Calculated properties

| compound | symmetry | case | theory | H adsorption energy (RPBE) [eV] |
|---|---|---|---|---|
| rhombohedral palladium niobium molybdenum nitride (Pd2Nb5Mo2N6) | R3m, rhombohedral | (0001) surface | RPBE | -0.20 |